{"compound": "alpha-silicon nitride", "system": "Ti at the Si position, 6c site, 4-fold coordinated by nitrogen, average site–N distance 1.74 Å", "method": "DD-RSH-CAM", "remark": "this charge state isn't settled", "shortest Ti–N bond length, q = -3 [Å]": 1.98, "Ti displacement from the ideal lattice site, charge state -3 [Å]": 0.33, "shortest Ti–N bond length, q = -4 [Å]": 1.99, "Ti displacement from the ideal lattice site, charge state -4 [Å]": 0.41}
{"compound": "interstitial hydrogen in amorphous gallium zinc oxide (Ga:Zn = 1:5)", "system": "simulation cell of 150 atoms, sample ID 6", "method": "r2SCAN + transition-state theory", "remark": "a learned potential made the glass; not checked against measurements", "isotope ratio of diffusion coefficients DH/DD at T = 100 °C": 1.9, "isotope ratio of diffusion coefficients DH/DD at T = 200 °C": 1.5}